DFT results

PBEsol ΔSCF on r2SCAN+rVV10 geometries run on bare CoSi2(111), ending in a Si-Co-Si trilayer, surface Co atom (bonded to 7 Si, and to B of the adsorbate; 0.4 Å below the adsorbate-free surface's top heavy atom) beside reacted BF3 (split into BF2 (on Co) and F (on Si)), coverage 0.91 per nm² (remark: its lab check passed, but had no case like this; its calibration, in a metal, may not carry over; other products may be lower) finished: binding energy Eb of the cobalt 2p3/2 level with respect to the Fermi energy after calibration to one experimental line = 778.63 eV
PBEsol ΔSCF on r2SCAN+rVV10 geometries run on clean (0001) surface of cobalt, surface Co atom (bonded to 9 Co, and to C of the adsorbate; level with the adsorbate-free surface's top heavy atom) beside reacted PhSH (split into C6H5S (on Co) and H (on Co)), surface coverage 1.19 nm⁻² (remark: its lab check passed, but had no case like this; its calibration, in a metal, may not carry over; other products may be lower; about the mean of a spin-split line) finished: binding energy Eb of the cobalt 2p3/2 level with respect to the Fermi energy after calibration to one experimental line = 778.16 eV
RPBE ΔSCF on r2SCAN+rVV10 geometries run on clean (111) surface of iridium, Co atom (in C6H5CoO; bonded to 6 C, and to 3 Ir of the surface) of the adsorbed product of the step CoCp(CO)2 → Co(C5H5)(CO)* + CO*, surface coverage 0.98 nm⁻² (remark: its lab check passed, but had no case like this; its calibration, in a metal, may not carry over; the product may have lower forms; less sure for a transition metal in a compound) finished: binding energy Eb of the cobalt 2p3/2 level with respect to the Fermi energy after calibration to one experimental line = 778.69 eV
PBEsol ΔSCF on r2SCAN+rVV10 geometries run on clean RuAl(110), Co atom (bonded to 6 C, and to 2 Al and 2 Ru of the surface) of intact adsorbed CoCp2, surface coverage 1.00 nm⁻² (remark: its lab check passed, but had no case like this; partly dissociated, with a bond stretched by over 18%; its calibration, in a metal, may not carry over; at best metastable, as a reacted form is lower; less sure for a transition metal in a compound) finished: binding energy Eb of the cobalt 2p3/2 level with respect to the Fermi energy after calibration to one experimental line = 778.64 eV